Crystal	Symmetry	Method	Remark	Transverse optical phonon frequency at the Γ point [cm^-1]	experiment
Cr2O3	R-3c	r²SCAN+rVV10	the highest polar mode's	625	-
HT-CoLiO2	-	r²SCAN+rVV10	the highest polar mode's	590	-
inverse spinel Fe2MgO4	Imma	HSE06+D3	D3 may have made this false; the highest polar mode's	712	-
rock-salt CNb	-	LAK	-	502	zone-centre TO phonon = 17 THz, or 567 cm⁻¹ (zone-centre optical mode, TO and LO not distinguished)
zinc-blende MnS	-	optB86b-vdW	-	296	-
Fe12O19Sr	P6_3/mmc	r²SCAN+U	the highest polar mode's	693	-
rock-salt EuS	Fm-3m	r²SCAN0	-	175	zone-centre TO phonon = 178 cm⁻¹ (300 K)
ISbSe	Pnma	r²SCAN+rVV10	the highest polar mode's	219	-
BiITe	P3m1	PBE0	the highest polar mode's	154	-
pyrochlore O7Ti2Y2	-	HSEsol	the highest polar mode's	563	-
B2 ClCs	-	optB88-vdW	-	102	zone-centre TO phonon = 101 cm⁻¹ (ClCs type)
wakefieldite (O4VY)	-	DFT (LDA)	the highest polar mode's	839	-
scheelite-type SrMoO4	I41/a	revPBE+D3	the highest polar mode's	792	-
InP	-	revPBE	-	278	zone-centre TO phonon = 307 cm⁻¹ (300 K)
fluorite-type BaF2	-	DFT-HSE06	-	172	zone-centre TO phonon = 184 cm⁻¹ (infrared absorption)
chalcopyrite CuGaS2	I-42d	DFT-r2SCAN	the highest polar mode's	362	-
B1 FRb	-	revPBE	-	110	zone-centre TO phonon = 156 cm⁻¹ (infrared reflectivity oscillator fit)
cubic CeO2	-	r²SCAN0	-	272	zone-centre TO phonon = 274 cm⁻¹ (fluorite)
Al14Ca12O33	I-4	DFT-PBE	the highest polar mode's	891	-
ClK	-	rev-vdW-DF2	-	147	zone-centre TO phonon = 142 cm⁻¹ (infrared reflectivity oscillator fit)
CsCl-type CsBr	Pm-3m	optB86b-vdW	-	75.7	zone-centre TO phonon = 73 cm⁻¹ (CsCl type, infrared reflectivity oscillator fit)
MgO	-	SCAN	-	404	zone-centre TO phonon = 12.05 THz
rock-salt OSr	Fm-3m	RPBE	-	172	zone-centre TO phonon = 227 cm⁻¹
S3Ti	P2_1/m	revPBE	the highest polar mode's	549	-